HSE06 predicts that Fe3CoNi12 (space group Amm2) (remark: doubtful: it includes the strain energy of another functional's geometry) has an energy of mixing from CoNi3 and FeNi3 in the I4/mmm structure of -2.254 meV/atom.